Calculated properties

zincblende gallium(III) arsenide, point defect Mo_Ga, in its lowest form at each charge
functional: HSE06 hybrid DFT
relaxation volume at charge -1, Fermi level at the top of the valence band: 2.0 Å^3
relaxation volume at charge -1, Fermi level at the bottom of the conduction band: -16.7 Å^3
sensitivity of the defect formation energy to biaxial tensile strain in the (001) plane, charge state -1, electron chemical potential at the VBM: -11 meV/%
strain derivative of the defect formation energy under uniaxial tension along [110], charge state -1, Fermi level at the VBM: -5 meV/%

the reaction cyclo[CCCHCHCH]* → cyclo[CCCCHCH]* + H* on Si/Ti-terminated Ti5Si3(0001)
functional: rev-vdW-DF2
remark: this method missed its lab check; the program warned about an electronic state
intrinsic activation energy of the surface step, from the adsorbed reactant: 1.29 eV

N at a subsurface interstitial site of the Si-terminated C49-TiSi2(021) surface, axes a < c < b, the most weakly bound atom of an adsorbed layer of 4.9 N atoms/nm² (4 per cell), with the others left on the surface, most stable site 2.37 to 4.73 Å deep
functional: rev-vdW-DF2
remark: this method missed its lab check on pure metals; the real surface would probably be partly covered by its own adatoms
E_rel with respect to N_ads: 1.89 eV

symmetrically dimerized bare diamond(100)(2×1) surface, Cl atom (bonded to C of the surface) of reacted BCl3 (split into BCl2 (on C) and Cl (on C)), coverage 0.99 per nm²
functional: r2SCAN ΔSCF on r2SCAN+rVV10 geometries
remark: not checked against measurements; other products may be lower
Cl 2p3/2 XPS chemical shift referenced to the Cl atom bonded to B in the free BCl3 molecule: -1.74 eV
Cl 2p3/2 CLS in the initial-state approximation, relative to Cl bonded to B in isolated BCl3 molecules: 0.19 eV
final-state contribution to the Cl 2p3/2 core-level shift relative to Cl bonded to B in gas-phase BCl3: -1.93 eV

SF6 adsorbed on GaN(0001), with OH on three in four of the top Ga atoms and H2O on the rest, coverage 0.95 per nm², intact
functional: RPBE-D3//r2SCAN+rVV10
remark: not checked against measurements; the slab has an unscreened polarization field; the surface is metastable, as it has a lower form
adsorption energy, negative when adsorption is favourable: -0.17 eV

amorphous In-Ga-Zn oxide (In:Ga:Zn = 2:3:1), Ga atom (bonded to 4 O; to 5 O without the defect; 3.42 Å from the defect) at an O vacancy (charge +2; the missing O was bonded to 1 In and 2 Ga; nearest metals Ga at 2.4 Å, In at 2.5 Å, Ga at 3.4 Å, In at 3.4 Å and Ga at 3.4 Å)
functional: HSE06 on r2SCAN geometries
remark: such values missed their lab check; a learned potential made the glass; includes a lasting rearrangement of the glass; the sign means little, as η is near 1
⁷¹Ga QCC (C_Q): -12.0 MHz

amorphous mixed oxide of indium, gallium and zinc in the atomic proportions 1:3:2, Zn atom (bonded to 4 O and 1 H; to 4 O without the defect; 1.81 Å from the defect) at interstitial H (charge -1; as H on metal; nearest metals Ga at 1.8 Å, Zn at 1.8 Å, Zn at 2.8 Å, In at 2.9 Å and Ga at 3.1 Å)
functional: LAK on r2SCAN geometries
remark: such values missed their lab check; a learned potential made the glass; usually not the lowest form at this charge
⁶⁷Zn quadrupole coupling C_Q (eQV_zz/h): -9.2 MHz

C dangling bond back-bonded to three C atoms near the SiO2/diamond(111) interface, 0.9 Å into the diamond from interface 2
functional: HSE06 hybrid DFT
remark: one site in one model; this method failed its lab check on Si and SiC
vertical level above valence band of diamond (charge +1 to 0): 0.46 eV
E_relax after vertical transition (+1 → 0): 0.46 eV
total mass-weighted displacement, +1/0: 0.7 amu^½ Å

zircon-type ZrSiO4, (N_O + F_O) complex, charge -1, spin 1/2, about Cs symmetry, nucleus: O with 1 Si at 1.61 Å and 2 Zr at 2.19 to 2.21 Å, 2.21 Å from the atom with the most spin, mean of 2 alike
functional: PBEsol on HSE06 geometries
remark: this charge is never the stable one
isotropic hyperfine interaction with the oxygen-17 nucleus: 5.62 MHz
A_dip(¹⁷O) (A∥ = A_iso + 2A_dip): -0.68 MHz
∫(ρ↑ − ρ↓) dV over the atom's Voronoi cell: 0.027 electrons

an extra S atom in amorphous Ti37Al27C36, in one cell, at the most stable site, with nearby atoms Al 2.32, Ti 2.34, Ti 2.40, Ti 2.52, Ti 2.59 Å away, without zero-point energy
functional: RPBE on rescaled r2SCAN geometries
remark: not checked against measurements; a site's energy may be too low, if the glass itself settled; a cell of the glass isn't fully settled; a most stable site has a host atom moved to another place, and a lower one may have been missed; a learned potential made the glass
energy of solution per solute atom at the most favorable site with respect to gas-phase triplet S2: -2.25 eV

β-Si3N4(0001) surface with 6.0 NH2 and 6.0 NH groups per nm², C atom (in a molecule with no bond to the surface; bonded to H, C and 2 Co) of intact adsorbed dicobalt hexacarbonyl tert-butylacetylene, coverage 0.67 per nm²
functional: r2SCAN ΔSCF on r2SCAN+rVV10 geometries
remark: not checked against measurements
initial-state part of the C 1s shift (relative to C bonded to H, C and 2 Co in gaseous CCTBA): -0.34 eV

aqueous reaction GeF3-OSi(OH)3 + H3PO4 (Ge–O cleavage, Ge silicate cluster model), 3 further explicit waters, etchant at 1 mol/L, associative path
functional: ωB97M-V/SMD//B3LYP-D4
remark: this method missed its lab check
relative Gibbs energy of intermediate 4 (adduct, 25 °C, separated reactants taken as zero): -33.6 kJ/mol
G_rel of the 5th intermediate (adduct, T = 25 °C, referenced to separated reactants): -31.2 kJ/mol
Gibbs energy of the sixth activated complex (Ge-O cleavage) minus the summed Gibbs energies of the isolated reactants at 25 °C: -1.4 kJ/mol
relative Gibbs energy of the post-reaction complex (25 °C, separated reactants as zero): -17.8 kJ/mol